DFT results

compound & space group & case & theory & remark & result \\
\hline
Sr$_2$LiNTe & P4/mmm & - & PBEsol+D3 & without LO-TO splitting & top optical phonon 421 cm-1 \\
ordered AlP$_{0.8}$Sb$_{0.2}$ & Imm2 & - & DFT-PBEsol & - & energy of formation -0.45 eV/atom \\
LiScSn2O6 & R3 & -2.4% uniaxial strain along [0001] & DFT-HSE06 & - & lattice constant a 5.325 Å; lattice constant c 13.79 Å; density 5.671 g/cm³; mean distance to the nearest neighbour 2.033 Å; shortest distance from Li to its first shell of neighbours 2.069 Å; longest distance from Li to its first shell of neighbours 2.069 Å \\
CdMgTeS & Pm & [001]–[010] shear strain: +5.4% & evGW0@r²SCAN & - & computed smallest direct gap 2.314 eV \\
AgCaSeCl & R$\bar{3}$m & -1.5% isotropic strain within the (0001) plane & HSE06+D3 & - & computed band gap 2.61 eV \\
Cd$_5$SSe$_2$Te$_2$ & I4mm & - & PET-OMAD-S (machine-learned potential) & - & lowest optical phonon at the zone centre (negative if imaginary) -37.26 cm⁻¹ \\
ordered Cd$_{0.4}$Zn$_{0.6}$S & R3m & - & DFT-r2SCAN & - & lowest optical phonon at the zone centre (negative if imaginary) 31.81 cm⁻¹; mean lattice thermal conductivity at 300 K 7.350 W/(m K); lattice thermal conductivity across the c axis at 300 K 8.496 W/(m K); mean lattice thermal conductivity at 300 K with a single isotope of each element 7.595 W/(m K) \\
In$_3$MgBa & I$\bar{4}$m2 & +1% (001) biaxial strain, out-of-plane dimension fixed & SevenNet-0 (machine-learned potential) & - & lowest optical phonon at the zone centre (negative if imaginary) 25.67 cm⁻¹ \\